Simulation summary

- monoclinic hafnium(IV) oxide, complex of C replacing O and F replacing O (C_O–F_O), most favourable atomic arrangement for each defect charge: hybrid DFT (HSE06) (remark: the supercell may bias an open shell's anisotropy; not checked against measurements) lowest principal value of the defect elastic dipole, q = +2, Fermi energy at the valence-band maximum (expansion positive) -1.1 eV, middle of the three eigenvalues of the elastic dipole P, charge state q = +2, Fermi level pinned at the VBM, P > 0 for expansion 6.8 eV, largest principal value of the elastic dipole tensor in charge state +2 with the Fermi level at the VBM (positive for lattice expansion) 9.0 eV